Q: What does ωB97X-D3(BJ) give for gaseous HfHF2⁻ (singlet, anion of: difluorohydridohafnium)?
A: The zero-point energy is 0.194 eV.

Q: What does ωB97M-V without VV10//ωB97X-D3(BJ) give for gaseous SnCl3 (name: tin trichloride) (remark: not checked against measurements)?
A: The mean static electronic polarizability is 12.6 Å³.

Q: What does ωB97M-V//ωB97X-D3(BJ) give for the gas-phase release of a singly charged chlorine cation from BCl₂(OH₂)⁺ to form BCl(OH₂) (remark: not checked against measurements; a ligand is only loosely held, with no true bond)?
A: The dissociation energy at 0 K is 11.05 eV.

Q: What does HSE06 ΔSCF on r2SCAN+rVV10 geometries give for a C atom (in C3H8Si; bonded to 3 H and Si; one of 2 alike) of the adsorbed product of the step O-SiMe3* + H → O-SiMe2(CH2)* + H2 (earlier: SiMe3(NMe2) binds at O-H and loses NMe2 as HNMe2) on α-cristobalite SiO₂(101) slab with single (Q3) silanols at a coverage of 4.9 nm⁻² (surface coverage 0.61 nm⁻²) (remark: its lab check passed, but had no case like this; the product may have lower forms)?
A: The core-level C 1s binding energy (from the vacuum level of the adsorbate-free surface, calibrated to one measured line) is 289.77 eV.